- Ca2Pb3Sn2Sb (P-4m2): DFT-PBE (remark: doubtful) energy of mixing from Ca2Pb3Sn3 and Ca2Pb3Sb3 in the P-4m2 structure 0.774 meV/atom